Calculated properties

individual Co adatom on Cu(100) in the presence of 0.25 ML of coadsorbed N / r2SCAN+rVV10 (remark: not checked against measurements; the adatom is metastable, as it's lower once it enters or rearranges the surface; the added element's arrangement is assumed) / E$_{d}$ (hopping, easiest direction) 0.260 eV
F_1 on clean MgO(100) / DFT-PBEsol (remark: the same calculation in r2SCAN+rVV10 missed its lab check on barriers) / E$_{d}$ (hopping, easiest direction) 0.018 eV
Ag monomer on Rh(100) / RPBE (remark: the same calculation in r2SCAN+rVV10 missed its lab check on barriers) / E$_{d}$ (hopping, easiest direction) 0.361 eV
individual W adatom on Ru(0001) in the presence of 0.25 ML of coadsorbed N / DFT-PBEsol (remark: not checked against measurements; the added element's arrangement is assumed) / E$_{d}$ (hopping, easiest direction) 0.796 eV
Ti single adatom on one-layer WS$_{2}$, 1.5% biaxial stretch / HSE06//r2SCAN+rVV10 (remark: the same calculation in r2SCAN+rVV10 missed its lab check on barriers) / E$_{d}$ (hopping, easiest direction) 0.439 eV
Ir monomer on Pd(100) / DFT-PBEsol (remark: the same calculation in r2SCAN+rVV10 missed its lab check on barriers) / E$_{d}$ (hopping, easiest direction) 1.372 eV / surface exchange barrier 0.346 eV
isolated In adatom on NH-terminated TiN(111) (1 ML NH on the sites of the next N layer) / rev-vdW-DF2 (remark: the same calculation in r2SCAN+rVV10 missed its lab check on barriers; an idealized termination) / E$_{d}$ (hopping, easiest direction) 0.217 eV
a single Ga adatom on Mo(110) / r2SCAN+rVV10 (remark: this method missed its lab check on barriers) / E$_{d}$ (hopping, easiest direction) 0.472 eV
single Cu adatom on Al(111) with Pb in a quarter of its top layer / RPBE (remark: not checked against measurements; the adatom is metastable, as it's lower once it enters or rearranges the surface; the added element's arrangement is assumed) / E$_{d}$ (hopping, easiest direction) 0.642 eV / surface exchange barrier 0.457 eV
Zr monomer on Pt(111) / DFT-PBEsol (remark: the same calculation in r2SCAN+rVV10 missed its lab check on barriers) / E$_{d}$ (hopping, easiest direction) 0.209 eV
a single Ag adatom on monolayer 1T-HfSe2 / HSE06//r2SCAN+rVV10 (remark: the same calculation in r2SCAN+rVV10 missed its lab check on barriers; the program warned about an electronic state; may depend on the cell and k-mesh) / E$_{d}$ (hopping, easiest direction) 0.189 eV
lone nickel adatom on a hexagonal BN monolayer / DFT-PBEsol (remark: the same calculation in r2SCAN+rVV10 missed its lab check on barriers) / E$_{d}$ (hopping, easiest direction) 0.331 eV